Computed values

r²SCAN+rVV10 run on aminated monoclinic HfO2(001), with 3.8 bridging NH2 and 3.8 bridging OH per nm², after replacing 3.8 NH2 per nm² by F, lateral cell area of 1.05 nm² (remark: from a provisional projection; the starting surface has a lower form) finished: avg. ICOHP (Hf–O back bonds, intact), before modification, surface Hf binding 1 added F = -4.73 eV, ICOHP_avg,after of retained Hf–O back bonds for surface Hf coordinated by 1 added F = -4.78 eV
scalar-relativistic r²SCAN run on isolated W⁰–Hg⁰ atom pair, lowest electronic state obtained, classical binary collision, repulsive part of the potential only, energy in the centre-of-mass frame (remark: not checked against measurements) finished: momentum-transport cross section for collisions at 100 eV = 5.76 Å², momentum-transport cross section for collisions at 300 eV = 3.77 Å², momentum-transport cross section for collisions at 1000 eV = 2.25 Å², momentum-transport cross section for collisions at 3000 eV = 1.32 Å²
LAK on r²SCAN geometries run on a-In-Zn-O (cation ratio In:Zn = 1:1), O atom (bonded to 1 In and 3 Zn at 2.01 to 2.30 Å), melt-quench model no. 2, without defects (remark: such values missed their lab check; a learned potential made the glass) finished: NQCC C_Q for ¹⁷O = 2.97 MHz
r²SCAN+rVV10 run on clean GaN(10-10), surface N atom (bonded to H and 3 Ga; level with the adsorbate-free surface's top heavy atom) beside reacted H2S (split into SH (on Ga) and H (on N)), coverage 1.01 × 10¹⁴ cm⁻² (remark: other products may be lower) finished: bond length d(N-H) = 1.02 angstrom, shortest N–Ga bond length = 1.94 angstrom, maximum bond distance r_max(N–Ga) = 1.96 angstrom